amorphous InGaZnO4 (cooled at 270 K/ps), O atom (bonded to 2 Ga at 1.77 to 1.78 Å), defect-free, quenched sample 3
functional: HSE06 on r2SCAN geometries
remark: such values missed their lab check; a learned potential made the glass
NQCC C_Q for ¹⁷O: -7.11 MHz